DFT results

We ran r²SCAN with semicore states on an O atom (bonded to 1 In and 1 Ga at 1.77 to 1.98 Å) in amorphous InGaZnO4 of low density (4.75 g/cm³) (defect-free, quenched sample 4) (remark: such values missed their lab check; a learned potential made the glass) and found that its nuclear quadrupole coupling constant C_Q of ¹⁷O is -6.14 MHz.